We ran ωB97M-V//ωB97X-D3(BJ) on gaseous Cu(acac)(NCMe) (name: (acetonitrile)(acetylacetonato)copper) (remark: not checked against measurements) and found that its anion vertical detachment energy (the anion is rearranged) is 1.95 eV.